ωB97M(2) with measured sublimation enthalpies predicts that the reaction WBr5(g) + 5/3 NH3(g) → W(s) + 5/6 N2(g) + 5 HBr(g) (remark: the same calculation in ωB97M-V missed its lab check) has a reaction enthalpy ΔH at T = 298 K of 1.52 eV.

ωB97M(2) with measured sublimation enthalpies predicts that the reaction Ni(CH2CHCH2)2(g) + 4 chd(g) → Ni(s) + 4 C6H6(g) + 3 C2H4(g) + 3 H2(g) (chd: 1,3-cyclohexadiene) (remark: the same calculation in ωB97M-V missed its lab check) has a reaction enthalpy ΔH at T = 298 K of -0.21 eV.

ωB97M(2) with measured sublimation enthalpies and rev-vdW-DF2's formation energy of the solid gives the reaction Co(acac)2(g) + 2 SiHCl3(g) + 3 H2(g) → CoSi2(s) + 2 CH3CCC(CH3)O(g) + 6 HCl(g) + 2 H2O(g) (acac: acetylacetonate) (remark: the same calculation in ωB97M-V missed its lab check) a reaction enthalpy ΔH at T = 298 K of 6.64 eV.

CCSD(T) with measured sublimation enthalpies and rev-vdW-DF2's formation energy of the solid predicts that WO₂Cl₂(g) + 5 SiH₄(g) → WSi₂(s) + SiCl₂(g) + 2 SiO(g) + 10 H₂(g) has a reaction enthalpy ΔH at T = 298 K of 1.37 eV.

ωB97M(2) with measured sublimation enthalpies predicts that the reaction Ir(C2H4)2(acac)(g) + 7 O3(g) → Ir(s) + 9 CO(g) + 15/2 H2(g) + 7 O2(g) (acac: acetylacetonate) (remark: the same calculation in ωB97M-V missed its lab check) has a reaction enthalpy ΔH at T = 298 K of -19.80 eV.

ωB97M-V with measured sublimation enthalpies gives the reaction Co(EtCp)2(g) + 14 HCOOH(g) → Co(s) + 28 CO(g) + 23 H2(g) (remark: this method missed its lab check) a reaction enthalpy ΔH at T = 298 K of 22.03 eV.

ωB97M-V with measured sublimation enthalpies gives the reaction Rh(hfac)(CO)2(g) + 7/8 O2(g) → Rh(s) + 5/4 CF4(g) + 23/4 CO(g) + HF(g) (hfac: hexafluoroacetylacetonate) (remark: this method missed its lab check) a reaction enthalpy ΔH at T = 298 K of -2.26 eV.

ωB97M-V with measured sublimation enthalpies and rev-vdW-DF2's formation energy of the solid predicts that the reaction Sc(Me-amd)Cp2(g) + SiH4(g) → ScSi(s) + 5/2 CpH(g) + 3/2 HCN(g) + 13/4 H2(g) + 1/4 N2(g) (Me-amd: N,N'-dimethylacetamidinate) (remark: this method missed its lab check) has a reaction enthalpy ΔH at T = 298 K of 5.18 eV.

ωB97M(2) with measured sublimation enthalpies and rev-vdW-DF2's formation energy of the solid gives the reaction 3 Al(CH3CH(CH2)CH3)3(g) + 1/2 [Cu(Me-amd)]2(g) → CuAl2(s) + Al(CH3CH(CH2)CH3)2(Me-amd)(g) + 7 CH3C(CH2)CH3(g) + 7/2 H2(g) (Me-amd: N,N'-dimethylacetamidinate) (remark: the same calculation in ωB97M-V missed its lab check) a reaction enthalpy ΔH at T = 298 K of 2.59 eV.

CCSD(T) with measured sublimation enthalpies and rev-vdW-DF2's formation energy of the solid gives the reaction 3 MoBr4(g) + 13 SiCl4(g) + 8 H2(g) → Mo3Si(s) + 12 SiBrCl3(g) + 16 HCl(g) a reaction enthalpy ΔH at T = 298 K of 1.77 eV.

ωB97M-V with measured sublimation enthalpies and rev-vdW-DF2's formation energy of the solid gives the reaction Ni(iPr-amd)2(g) + 1/2 [AlCl3]2(g) + 1/2 H2(g) → NiAl(s) + 2 CH3CH(CH3)NC(CH3)NC(CH3)CH3(g) + 3 HCl(g) (iPr-amd: N,N'-diisopropylacetamidinate) (remark: this method missed its lab check) a reaction enthalpy ΔH at T = 298 K of 3.10 eV.

ωB97M(2) with measured sublimation enthalpies gives the reaction 1/2 [Cu(Me-amd)]2(g) + 1/4 O2(g) → Cu(s) + 2/3 HMe-amd(g) + 1/3 CH3NC(CH3)NCO(g) + 1/6 H2O(g) (HMe-amd: N,N'-dimethylacetamidine, Me-amd: N,N'-dimethylacetamidinate) (remark: the same calculation in ωB97M-V missed its lab check) a reaction enthalpy ΔH at T = 298 K of -0.90 eV.